1. hexagonal Si3N4 (silicon nitride) (space group P6_3/m), β-Si3N4-type structure, in biaxial tension in (10-10), equal strains in the plane, free along its normal: r²SCAN distance between the Si-N neighbours that the load stretches most (at 10% biaxial strain) 1.872 Å, distance between the Si-N neighbours that the load stretches most (at 12% biaxial strain) 1.903 Å, distance between the Si-N neighbours that the load stretches most (at 13% biaxial strain) 1.918 Å, distance between the Si-N neighbours that the load stretches most (at 13.5% biaxial strain) 1.924 Å